Calculated properties

At the PET-OMAD-S (machine-learned potential) level, orthorhombic HfAuIn in Cmcm, #63 (remark: without LO-TO splitting) shows a maximum zone-center phonon frequency (no LO-TO splitting) of 161 cm⁻¹.
According to PET-OMAD-S (machine-learned potential), tetragonal Sr₃Mg₂ in P4/mmm, #123 (remark: without LO-TO splitting) has a maximum zone-center phonon frequency (no LO-TO splitting) of 167 cm⁻¹.
According to GGA-PBEsol, tetragonal Hf₃Zr₂CN₄ in I4mm, #107 (remark: without LO-TO splitting) has a maximum zone-center phonon frequency (no LO-TO splitting) of 584 cm⁻¹.
At the GGA-PBEsol level, cubic WRu₂Al in Fm3̄m, #225 (remark: without LO-TO splitting) shows a maximum zone-center phonon frequency (no LO-TO splitting) of 315 cm⁻¹.
According to PET-MAD-S 1.6 (machine-learned potential), rhombohedral Pd₇Ag₆ in R3̄m, #166 (remark: without LO-TO splitting) has a maximum zone-center phonon frequency (no LO-TO splitting) of 296 cm⁻¹.
At the rVV10 level, monoclinic Ni₂Se₃S in C2/m, #12 (remark: without LO-TO splitting) shows a maximum zone-center phonon frequency (no LO-TO splitting) of 290 cm⁻¹.
According to DFT-LDA, triclinic BiTeSe₄ in P1̄, #2 (remark: without LO-TO splitting) has a maximum zone-center phonon frequency (no LO-TO splitting) of 210 cm⁻¹.
According to GGA-PBEsol, monoclinic Pt₃S₂Se₂Te₂ in Cm, #8 (remark: without LO-TO splitting) has a maximum zone-center phonon frequency (no LO-TO splitting) of 326 cm⁻¹.